Computed values

Hg₃SnS₂F₆ (P3̄m1)
functional: DFT-r2SCAN
mean atomic volume: 18.6 Å³/atom

Sc3Zr3RhTe2 (P-62m)
functional: DFT-r2SCAN
magnetic polarization J: 0.062 T
electron spin polarisation at ε_F: 31 %

potassium lithium rhenium fluoride (KLiReF₆) (P3̄1c)
functional: DFT-r2SCAN
absolute value of the spin moment μ_S at the Re site (SOC included): 1.46 μ_B
total spin moment M_spin with spin–orbit coupling (SOC): 2.94 μB per formula unit

Rh-Ir-Cu compound RhIrCu (P6₃mc)
functional: DFT-r2SCAN
imaginary part of the interband dielectric function at 0.5 eV: 169
imaginary part of the interband dielectric function at 0.75 eV: 122
imaginary part of the interband dielectric function at 1 eV: 84
imaginary part of the interband dielectric function at 1.25 eV: 58
imaginary part of the interband dielectric function at 1.5 eV: 37
imaginary part of the interband dielectric function at 2 eV: 24